First-principles data

- Si dangling bond (backed by three C) with added NH2 near the interface of nitrided SiO2 on the polar faces of 4H-SiC, 0.7 Å into 4H-SiC from interface 1, Si face (0001) of 4H-SiC against nitrided SiO2: HISS (remark: one site in one model; one charge is only metastable; a lower structure may be missing; the passivant also bonds to other atoms; its rebonding leaves an atom further out short of a bond; its depth differs with its charge; the same calculation in HSE06 missed its lab check) transition level above valence band of 4H-SiC (+2/0) -0.19 eV, transition level above valence band of 4H-SiC (+1/0) -2.38 eV